First-principles data

According to DFT-HSE06, cubic magnesium germanide has a computed minimum direct energy gap of 1.83 eV and a computed E_gap with SO coupling of 0.43 eV. In the lab, it shows a smallest direct gap of 1.64 eV and a band gap of 0.54 eV (antifluorite, 298 K, indirect).